rhombohedral Sb2Te3 [R-3m], Br on Te's site, on the 3a site with 6 Sb neighbours at a mean 3.17 Å by HSE06 -> nearest-neighbor Br-Sb distance (charge state +1) 3.23 Å, magnitude of the Br displacement from its lattice site for defect charge +1 0.01 Å